Simulation summary

amorphous InGaZnO4, Zn atom (bonded to 4 O; 1.94 Å from the defect) at an O vacancy (charge +2; the missing O was bonded to 2 Ga and 1 Zn; nearest metals Ga at 1.6 Å, Zn at 1.9 Å, Zn at 2.5 Å, Ga at 2.8 Å and Zn at 3.1 Å); HSE06 on r2SCAN geometries (remark: such values missed their lab check; a learned potential made the glass; includes a lasting rearrangement of the glass); quadrupole coupling C_Q of ⁶⁷Zn -20.8 MHz